Simulation summary

Q: What does LC-ωPBE-D3(BJ)/SMD//B3LYP-D4 give for the aqueous cleavage of the Ti-N bond of Ti(OH)3-NHTi(OH)3 (a cluster model of the oxidised surface of a nitride of Ti) by HCl (3 further explicit waters, etchant at 1 mol/L, its parts already together, a path on which the metal first binds the new group) (remark: this method missed its lab check; the change with temperature is unreliable; rough, as its top isn't a saddle; the metal has fewer neighbors than in many solids, so may react far more easily than its film; the metal may hold too few waters; ωB97M-V's barriers on metals are below measured ones; forms with a further bridge, which can be much lower, were left out)?
A: The log10 of the Eyring rate per bond in s⁻¹ (80 °C, 1 mol/L of preassociated etchant) is 8.9.

Task: estimate the r2SCAN-D4/SMD//B3LYP-D4 result for W-O bond breaking by HCl(aq) in WO3 modeled as a WO2(OH)-OWO2OH cluster (route starting with metal binding of the new group, in 1 M pre-associated etchant with 3 extra explicit solvent waters) (remark: this method missed its lab check; the change with temperature is unreliable; the metal has fewer neighbors than in many solids, so may react far more easily than its film; the metal may hold too few waters; ωB97M-V's barriers on metals are below measured ones; forms with a further bridge, which can be much lower, were left out).
Answer: log10 of the Eyring rate per bond in s⁻¹ (80 °C, 1 mol/L of preassociated etchant) 5.8

Task: estimate the r2SCAN-D4/SMD//B3LYP-D4 result for Si–O scission in Si(OH)3-OH by H3PO4(aq) (6 additional explicit water molecules, 1 M etchant, associative mechanism) (remark: this method missed its lab check; the change with temperature is unreliable).
Answer: log10 of the Eyring rate per bond in s⁻¹ (80 °C, 1 mol/L of etchant) 2.4 and log10 of the Eyring rate per bond in s⁻¹ (160 °C, 1 mol/L of etchant) 2.3

Q: What does ωB97M-V/C-PCM//B3LYP-D4 give for the aqueous cleavage of the Si-O bond of Si-OH at a bridgehead of the cage Si(OSiH2O)3SiH (a cluster model of SiO2) by water (helped by H3PO4) (3 additional explicit water molecules, 1 M etchant, associative mechanism) (remark: this method missed its lab check; the change with temperature is unreliable)?
A: The log10 of the Eyring rate per bond in s⁻¹ (80 °C, 1 mol/L of etchant) is -1.1 and the log10 of the Eyring rate per bond in s⁻¹ (160 °C, 1 mol/L of etchant) is -0.7.

Task: estimate the PBE0-D3(BJ)/SMD//B3LYP-D4 result for the silicon nitride wet-etch step in which aqueous HF with H3PO4 breaks the Si-N bond of the model cluster Si(NH2)(OH)2-NHSiH3 (with 3 extra water molecules treated explicitly, 1 mol L⁻¹ preassembled etchant, via an associative pathway) (remark: this method missed its lab check; the change with temperature is unreliable; probably overstates the barrier, as another protonated group would leave first; ωB97M-V's Si-N barriers are far below those from measured etch rates).
Answer: log10 of the Eyring rate per bond in s⁻¹ (80 °C, 1 mol/L of preassociated etchant) 5.0 and log10 of the Eyring rate per bond in s⁻¹ (160 °C, 1 mol/L of preassociated etchant) 6.7

Task: estimate the ωB97M-V/C-PCM//B3LYP-D4 result for Si-O scission by HO2⁻(aq) (no O-O scission in the anion, SiO2 modeled as the cluster Si(OSiH3)(OH)F-OSiH3) (3 additional explicit water molecules, 1 M etchant, associative mechanism) (remark: this method missed its lab check; the change with temperature is unreliable).
Answer: log10 of the Eyring rate per bond in s⁻¹ (80 °C, 1 mol/L of etchant) 3.5

Task: estimate the LC-ωPBE-D3(BJ)/SMD//B3LYP-D4 result for Si-H bond scission in Si(SiH3)(OH)2-H by OH⁻ and N(CH3)4⁺ in aqueous solution (model of silicon) (with 3 extra water molecules treated explicitly, 1 mol L⁻¹ preassembled etchant, via an associative pathway) (remark: this method missed its lab check; the change with temperature is unreliable).
Answer: log10 of the Eyring rate per bond in s⁻¹ (80 °C, 1 mol/L of preassociated etchant) 6.1

Task: estimate the PBE0-D3(BJ)/SMD//B3LYP-D4 result for the aqueous cleavage of the Si-O bond of Si(CH3)(OH)2-OSiH3 (a cluster model of a low-k organosilicate) by H3PO4 (1 further explicit water, etchant at 1 mol/L, associative path) (remark: this method missed its lab check; the change with temperature is unreliable).
Answer: log10 of the Eyring rate per bond in s⁻¹ (80 °C, 1 mol/L of etchant) -2.0 and log10 of the Eyring rate per bond in s⁻¹ (160 °C, 1 mol/L of etchant) -1.0

Task: estimate the LC-ωPBE-D3(BJ)/SMD//B3LYP-D4 result for Ti-O bond breaking by HF(aq) in TiO2 modeled as a Ti(OH)3-OTi(OH)3 cluster (no further explicit waters, etchant at 1 mol/L, a path on which the metal first binds the new group) (remark: this method missed its lab check; the change with temperature is unreliable; the metal has fewer neighbors than in many solids, so may react far more easily than its film; the metal may hold too few waters; ωB97M-V's barriers on metals are below measured ones; forms with a further bridge, which can be much lower, were left out).
Answer: log10 of the Eyring rate per bond in s⁻¹ (80 °C, 1 mol/L of etchant) 3.4

Q: What does r2SCAN-D4/SMD//B3LYP-D4 give for the aqueous cleavage of the Si-O bond of Si(OSiH3)F2-OSiH3 (a cluster model of SiO2) by water (1 further explicit water, in pure water, associative path) (remark: this method missed its lab check; the change with temperature is unreliable)?
A: The log10 of the Eyring rate per bond in s⁻¹ (80 °C, in pure water) is 2.5 and the log10 of the Eyring rate per bond in s⁻¹ (160 °C, in pure water) is 2.7.

Q: What does r2SCAN-D4/SMD//B3LYP-D4 give for the silicon nitride wet-etch step in which aqueous HF with HCl breaks the Si-N bond of the model cluster Si(NH2)(OH)2-N(SiH3)2 (with 3 extra water molecules treated explicitly, 1 mol L⁻¹ preassembled etchant, via an associative pathway) (remark: this method missed its lab check; the change with temperature is unreliable; probably overstates the barrier, as another protonated group would leave first; ωB97M-V's Si-N barriers are far below those from measured etch rates)?
A: The log10 of the Eyring rate per bond in s⁻¹ (80 °C, 1 mol/L of preassociated etchant) is 9.9.

Task: estimate the LC-ωPBE-D3(BJ)/SMD//B3LYP-D4 result for the aqueous oxidation of the Si-P bond of Si(OH)3-PH2 (a cluster model of phosphorus-doped silicon) by peracetic acid (3 further explicit waters, etchant at 1 mol/L, multistep oxidation) (remark: this method missed its lab check; the change with temperature is unreliable; B3LYP-D4 and ωB97M-V disagree, so the saddle may be misplaced).
Answer: log10 of the Eyring rate per bond in s⁻¹ (80 °C, 1 mol/L of etchant) -4.3

Task: estimate the PBE0-D3(BJ)/SMD//B3LYP-D4 result for the aqueous oxidation of the Si-H bond of Si-H on the dimer of a nine-atom cage cut from Si(100) and capped with H (a cluster model of silicon) by ClO⁻ (multistep oxidation in 1 M etchant with 3 extra explicit solvent waters) (remark: this method missed its lab check; the change with temperature is unreliable; only the oxidant's O transfer was searched, and its Cl transfer may be much faster).
Answer: log10 of the Eyring rate per bond in s⁻¹ (80 °C, 1 mol/L of etchant) 0.9

Q: What does LC-ωPBE-D3(BJ)/SMD//B3LYP-D4 give for Si–N bond cleavage by H3PO4 together with H3O⁺ in the silicon nitride cluster model Si(NH2)F2-N(SiH3)2 in aqueous solution (with 3 extra water molecules treated explicitly, 1 mol L⁻¹ preassembled etchant, via an associative pathway) (remark: this method missed its lab check; the change with temperature is unreliable; probably overstates the barrier, as another protonated group would leave first; ωB97M-V's Si-N barriers are far below those from measured etch rates)?
A: The log10 of the Eyring rate per bond in s⁻¹ (80 °C, 1 mol/L of preassociated etchant) is 7.0 and the log10 of the Eyring rate per bond in s⁻¹ (160 °C, 1 mol/L of preassociated etchant) is 8.2.

Q: What does r2SCAN-D4/SMD//B3LYP-D4 give for the aqueous cleavage of the Zr-N bond of ZrF3-NH2 (a cluster model of the oxidised surface of a nitride of Zr) by OH⁻ (3 further explicit waters, etchant at 1 mol/L, hydrolysis) (remark: this method missed its lab check; the change with temperature is unreliable; the metal has fewer neighbors than in many solids, so may react far more easily than its film; the metal may hold too few waters; ωB97M-V's barriers on metals are below measured ones)?
A: The log10 of the Eyring rate per bond in s⁻¹ (80 °C, 1 mol/L of etchant) is 6.4.

Q: What does DLPNO-CCSD(T)/CBS//B3LYP-D4 plus ωB97M-V/SMD solvation give for the aqueous cleavage of the Si-C bond of Si(OH)F2-CH3 (a cluster model of a low-k organosilicate) by water (helped by NH3) (3 further explicit waters, etchant at 1 mol/L, associative path) (remark: this method missed its lab check; the change with temperature is unreliable)?
A: The log10 of the Eyring rate per bond in s⁻¹ (80 °C, 1 mol/L of etchant) is -12.3.

Task: estimate the LC-ωPBE-D3(BJ)/SMD//B3LYP-D4 result for the aqueous cleavage of the Si-O bond of Si(OSi(OH)3)2F-OSi(OH)3 (a cluster model of SiO2) by OH⁻ (3 additional explicit water molecules, 1 M etchant, associative mechanism) (remark: this method missed its lab check; rough, as its top isn't a saddle).
Answer: log10 of the Eyring rate per bond in s⁻¹ (25 °C, 1 mol/L of etchant) 2.8

Q: What does r2SCAN-D4/SMD//B3LYP-D4 give for the aqueous cleavage of the Si-N bond of Si(NHSiH3)(NH2)2-NH2 (a cluster model of silicon nitride) by HF with HCl (3 further explicit waters, etchant at 1 mol/L, its parts already together, associative path) (remark: this method missed its lab check; the change with temperature is unreliable; ωB97M-V's Si-N barriers are far below those from measured etch rates)?
A: The log10 of the Eyring rate per bond in s⁻¹ (80 °C, 1 mol/L of preassociated etchant) is 8.3.

Q: What does r2SCAN-D4/SMD//B3LYP-D4 give for the aqueous cleavage of the Si-O bond of Si(OH)3-OGe(OH)3 (a cluster model of SiGe's oxide) by HF with HCl (with 3 extra water molecules treated explicitly, 1 mol L⁻¹ preassembled etchant, via an associative pathway) (remark: this method missed its lab check; the change with temperature is unreliable)?
A: The log10 of the Eyring rate per bond in s⁻¹ (80 °C, 1 mol/L of preassociated etchant) is 3.8.

Task: estimate the r2SCAN-D4/SMD//B3LYP-D4 result for cleavage of the Si–C bond in Si(OH)3-CH3, a molecular model of low-k organosilicate glass, by the F⁻ ion in water (2 additional explicit water molecules, 1 M etchant, associative mechanism) (remark: this method missed its lab check; the change with temperature is unreliable).
Answer: log10 of the Eyring rate per bond in s⁻¹ (80 °C, 1 mol/L of etchant) -8.0

Q: What does LC-ωPBE-D3(BJ)/SMD//B3LYP-D4 give for aqueous-phase scission of the indium–nitrogen bond in In(OH)2(H2O)-NHIn(OH)2(H2O) (a molecular model for InN) by the F⁻ ion (plus 3 explicit H2O, etchant conc. 1 M, route beginning with attachment of the incoming group to the metal) (remark: this method missed its lab check; the change with temperature is unreliable; the metal has fewer neighbors than in many solids, so may react far more easily than its film; the metal may hold too few waters; ωB97M-V's barriers on metals are below measured ones; forms with a further bridge, which can be much lower, were left out)?
A: The log10 of the Eyring rate per bond in s⁻¹ (80 °C, 1 mol/L of etchant) is 3.1.

Task: estimate the r2SCAN-D4/SMD//B3LYP-D4 result for Si-Ge bond breaking by HF(aq) in SiGe modeled as a SiF3-Ge(SiH3)3 cluster (3 additional explicit water molecules, 1 M etchant, associative mechanism) (remark: this method missed its lab check; the change with temperature is unreliable; B3LYP-D4 and ωB97M-V disagree, so the saddle may be misplaced; ωB97M-V's barriers for Ge and SiGe are far above those from measured etch rates).
Answer: log10 of the Eyring rate per bond in s⁻¹ (80 °C, 1 mol/L of etchant) 3.4

Q: What does PBE0-D3(BJ)/SMD//B3LYP-D4 give for the aqueous cleavage of the Si-Si bond of Si(OH)3-SiH2SiH3 (a cluster model of silicon) by HF (3 further explicit waters, etchant at 1 mol/L, associative path) (remark: this method missed its lab check; the change with temperature is unreliable)?
A: The log10 of the Eyring rate per bond in s⁻¹ (80 °C, 1 mol/L of etchant) is 1.6.

Q: What does LC-ωPBE-D3(BJ)/SMD//B3LYP-D4 give for the aqueous oxidation of the Si-Si bond of SiHF-Si on an edge of a ten-atom cage cut from silicon and capped with H, as on a (100) face (a cluster model of silicon) by H2O2 with HF (3 further explicit waters, etchant at 1 mol/L, its parts already together, multistep oxidation) (remark: this method missed its lab check; the change with temperature is unreliable)?
A: The log10 of the Eyring rate per bond in s⁻¹ (80 °C, 1 mol/L of preassociated etchant) is -1.2.